Calculated properties

At the transition-state theory on optB88-vdW//r2SCAN+rVV10 level, the reaction [C8H17S]* + MoO2Cl2 → Cl* + [C8H17S]MoO2Cl at a full inhibitor layer of 1-octanethiol (bound by OctSH + OH* → C8H17S* + H2O; 4.5 per nm²), less one molecule per cell, on amorphous Al2O3 with 7.2 OH per nm² (1.11 nm² cell, gas at 10 Pa) (remark: not checked against measurements; from a constrained structure, not a true saddle; one patch of a glass that a learned potential made; the slab has a lower form; the true top may be higher; with estimated vibrations) shows a log10 of the net rate per site in s⁻¹, ignoring competing reactions (250 °C) of -2.8, a log10 of the net rate per site in s⁻¹, ignoring competing reactions (400 °C) of -0.8 and a log10 of the net rate per site in s⁻¹, ignoring competing reactions (550 °C) of 0.4.